First-principles data

Calculations on RhCu2Al3 (space group P4/mmm) with PBEsol yield an atomic volume of 13.0 Å³ per atom. Calculations on substitutional Rb on the Ba site (Rb(Ba)) in laurionite-type BaHOI (1 in every 8 substituted) with PET-OMat-S (machine-learned potential) (remark: doubtful: the cell isn't fully relaxed) yield a substitutional energy of 2.75 eV. With LDA, we obtain for the (010) facet of Ni₂PtB (space group Cmcm) (8.3 Å thick film) a DOS near EF (about ±0.2 eV) of 0.694 states/eV per atom. With PBEsol, we obtain for Mo₄CrV₄ (space group C2/m) a DOS near EF (about ±0.4 eV) of 0.723 states/eV per atom and a ΔH_mix relative to V₄Mo₅ (C2/m) and V₄Cr₅ (C2/m) of 20.59 meV atom⁻¹. Calculations on Pd₄Si (space group Fdd2) with optB88-vdW yield a DOS near EF (about ±0.4 eV) of 0.486 states/eV per atom. Calculations on a neutral Ga-on-Au antisite (Ga(Au)) (5-fold site) in Ga₄InAu₃Ba₂ (space group P4̄m2) (calculated in a cell of 30 atoms) with r2SCAN yield a DOS near EF (about ±0.4 eV) of 0.445 states/eV per atom. Calculations on Ni₄SrP₂ (space group P4₂/mnm) with PET-OMat-S (machine-learned potential) yield an E_f of -0.58 eV per atom. With r2SCAN, we obtain for a neutral Ni vacancy (next to 1 Al, 3 La, 7 Ni and 1 Rh) in La2RhNi8Al (space group Cmmm) (36-atom cell) a mean radial displacement of the defect's first coordination shell (positive outward) of -0.005 Å and a largest displacement of a host atom of 0.258 Å. Calculations on Ti₅Se₄ (space group I4/m) with LDA yield a DOS near EF (about ±0.4 eV) of 0.799 states/eV per atom. Calculations on a (110)-oriented slab of In₅Ag (~9 Å thick, outermost In replaced by Zn) with PBEsol yield a work function Φ of 4.09 eV. Calculations on Ag₁₁NaSb₄O₁₆ (space group P2) with r2SCAN yield an atomic volume of 13.8 Å³ per atom. With PBEsol, we obtain for a neutral Zn-site vacancy (V(Zn)) in ZnTi₃N₂ (space group P6₃/mmc) (calculated in a cell of 48 atoms) a DOS near EF (about ±0.4 eV) of 0.559 states/eV per atom. With HSE06, we obtain for the (010) surface of Ca3Co4Ga2 (space group C2/m) (6.1 Å film) a net magnetic moment μ of 0.67 Bohr magnetons per atom. With LDA, we obtain for a (001)-oriented slab of MgBaS₂ (around 9 Å in thickness, indices relative to the ordered structure's axes, outermost Ba exchanged for Ca) an ionization energy of 5.28 eV. With r2SCAN, we obtain for TaTi₂ (space group P2₁/m) a cell parameter a of 8.557 Å, a cell parameter along the b axis of 4.472 Å and a lattice parameter c of 11.59 Å. Calculations on substitutional N on the C site (N(C)) (site 6 of 7) in Ti₂Si₅C₇ (space group R3m) (dopant: N, 3.57%) with r2SCAN (remark: doubtful) yield a M_tot per cell of 0.250 μB and a maximum site-projected spin moment of 0.038 μB. With HSE06, we obtain for the (112̄0) facet of BiInAu (space group P3m1) (9.4 Å thick film) a work function Φ of 4.22 eV. With HSEsol, we obtain for an isolated sheet of NbZrHfS₆ (space group P312) (1 layer thick) a DOS near EF (about ±0.2 eV) of 0.395 states/eV per atom. Calculations on the (100) facet of RuNiBaGe₂ (space group I4̄m2) (8.1 Å thick film) with HSE03 yield a calculated bandgap energy of 0.00 eV. With r2SCAN+SOC, we obtain for the (100) facet of Ir₂Si (space group Pnma) (13.1 Å thick film) a DOS near EF (about ±0.2 eV) of 0.574 states/eV per atom. With r2SCAN, we obtain for the (10-10) surface of Zr3Rh2NiGa3 (space group P-62m) (12.3 Å film) an avg. NN distance rNN of 2.596 Å, a height difference between the highest and lowest nuclei in the film of 10.61 Å and a minimum interatomic distance of 2.477 Å. Calculations on the (010) facet of LuSeO₃Cl (space group Pnma) (10.2 Å thick film) with MACE-MPA-0 (machine-learned potential) yield a surface energy per unit area of 0.41 J m-2. Calculations on the (001) facet of IrCaP (space group P2₁3) (6.1 Å thick film) with HSE12s yield a calculated bandgap energy of 0.00 eV. With PET-OMAD-S (machine-learned potential), we obtain for Rh₆Hf₂C (space group Fm3̄m) a softest optical mode frequency at q = 0 (negative if unstable) of 93.15 cm⁻¹.